Simulation summary

PBE+D3(BJ) run on rhombohedral Cd₂Zn₂TeSe₃ [#160] (remark: doubtful: it includes the strain energy of another functional's geometry) finished: excess enthalpy over a mechanical mixture of R3m CdZnTe₂ and R3m CdZnSe₂ = 31.21 meV/atom